silicon, substitutional tellurium dopant neighboring carbon in an interstitial position, μ_tot(q = +2) = 0 μB, μ_tot(q = +1) = 1 μB
functional: HISS
remark: the carrier changes its orbital on the way; such barriers missed their lab check, and real ones can be far lower
classical thermal barrier for hole capture from the 1D configuration-coordinate model, starting charge state +1: 0.23 eV

β-Si₃N₄(0001) precovered with 6.0 F/nm² and 6.0 NH/nm², with 1.3 N/nm² each then replaced by 3 F, cell area 1.50 nm²
functional: r²SCAN+rVV10
remark: a rebuilt layer, which a real surface needn't reach
back-bond scission count per cell: 2

Zn_Si defect near the interface between amorphous SiO₂ and the amorphous InGaZnO₄ beneath it, 5.7 Å deep in the a-SiO₂ layer measured from interface 2, bonded to 4 O
functional: HSE06
remark: one site in one model; a metastable level; involves a charge at which the stack's own anions bond to each other; this method missed its lab check; includes rebonding
vertical CTL (-1 → 0) referenced to the VBM of a-InGaZnO₄: 0.38 eV
E(q = 0, geometry of q = -1) − E(q = 0, relaxed geometry): 1.67 eV
ΔQ (0/-1): 7.4 amu^½ Å

amorphous In-Zn oxide (In:Zn = 1:3), O atom (bonded to 5 Zn; 2.73 Å from the defect) at an O vacancy with one H 2.5 Å away (charge -1; as H on metal; the missing O was bonded to 1 In and 3 Zn; the metals nearest to the vacant site are Zn at 1.5 Å, Zn at 1.7 Å, In at 2.1 Å, Zn at 2.1 Å and Zn at 3.1 Å)
functional: LAK on r²SCAN geometries
remark: such values missed their lab check; a learned potential made the glass; it may ionize in a larger cell; metals trap two of the electrons, and in HSE06 such forms are almost never as stable as charge +1
¹⁷O quadrupole coupling constant (C_Q): 1.67 MHz

CuZn [Pm3̄m, no. 221], cleavage along the (111) plane, split across an interplanar gap of 0.84 Å, exposing zinc on one face and copper on the opposite face
functional: r²SCAN+rVV10 on r²SCAN geometries
remark: not checked against measurements
unrelaxed work of separation (both surfaces combined): 4.15 J m⁻²
rigid-block cohesive strength estimated at the separation of maximum traction in r2SCAN: 21.0 GPa

amorphous indium zinc oxide with an atomic In:Zn ratio of 5:1, In atom (bonded to 5 O; 2.98 Å from the defect) at interstitial H (charge +1; as a hydroxyl; nearest metals In at 2.6 Å, In at 2.7 Å, In at 2.8 Å, In at 2.9 Å and In at 3.0 Å)
functional: HSE06 on r²SCAN geometries
remark: such values missed their lab check, which had only other elements; a learned potential made the glass
¹¹⁵In quadrupole coupling C_Q (eQV_zz/h): -265 MHz

dimolybdenum carbide [Pbcn, no. 60], platinum on the carbon site, Δμi ≤ 0 and vacancy E_f ≥ 0 as the only bounds on the rich limits, no limits from other compounds
functional: PBEsol on r²SCAN geometries
remark: not checked against measurements
solution energy of Pt under Mo-rich conditions, relative to bulk Pt: 4.83 eV
solution energy of Pt under C-rich conditions, relative to bulk Pt: 5.44 eV

a regular Si-O bond near the interface of HfO2 on Si(001), 0.4 Å into the Si from interface 1, the upper (001) face of Si against HfO2, total charge 0, reaction: among the atoms of Si-O + HF, a step that breaks Si-O, Hf-O, O-Hf, O-H, Hf-F, Hf-O, O-Hf, Hf-O and Hf-F and forms Si-F, O-H, O-Hf, O-Hf, Hf-O, Hf-O and O-Hf
functional: r2SCAN
remark: one path at one site in one model; a more direct path may be much lower; may include a change elsewhere in the stack; not checked against measurements
ETS − E(site⁰) − E(HF, gas): 1.69 eV

scandium trialuminide [Pm3̄m, no. 221], randomly distributed Si_Al substitutional defects, 12.0 defects per 100 lattice sites, i.e. 16% of the Al sublattice
functional: PBEsol
d_min(Si–Si): 2.74 Å
shortest Si–Sc distance: 2.70 Å
shortest Si–Al distance: 2.77 Å
d_min(Sc–Sc): 3.72 Å
shortest Sc–Al distance: 2.79 Å
d_min(Al–Al): 2.78 Å

HfO₂ with the monoclinic P21/c structure, Y acceptors on 12.5% of the cation sublattice, O-site vacancies (3.12%) providing charge compensation, epitaxially strained to the (001) plane of the polar phase at -2% biaxial strain, in its own lowest-energy orientation, single Hf₂₈Y₄O₆₂ SQS
functional: HSE06 on r²SCAN+rVV10 geometries
remark: not checked against measurements
offset of the highest occupied level from that of the polar Pca2_1 film, aligned at the anions: -0.12 eV
conduction band minimum relative to that of the polar Pca21 film (aligned at the anions): -0.28 eV

Cu_6 cluster on α-cristobalite SiO₂(101) with 4.9 single silanols per nm², lowest-lying isomer found, unreacted with the support
functional: HSE06+D3(BJ)//r²SCAN+rVV10
remark: the same calculation in r2SCAN+rVV10 missed its lab check; the intact adatom is only metastable
per-atom dissociation energy of the supported cluster into isolated adatoms: 1.51 eV

gas-phase protolysis MoHCp(CO)3 + HCl → MoCpCl(CO)3 + H2
functional: PW6B95-D3(BJ)//ωB97X-D3(BJ)
remark: the same calculation in ωB97M-V missed its lab check on transition metals' reaction enthalpies
reaction enthalpy ΔHr (298 K): -29.7 kJ mol⁻¹